compound, theory, result
R-3c AlF3(10-11) on top of P63/mmc AgCoO2(0001), r2SCAN+rVV10, work of separation per unit area 0.651 J m⁻²; d_min (film–substrate) 2.34 Å; interfacial dipole energy 2.91 eV
I4/mcm Ta5Si3(110) on top of R-3c TeO3(01-12), r2SCAN+rVV10, d_min (film–substrate) 1.63 Å; interfacial dipole energy -2.92 eV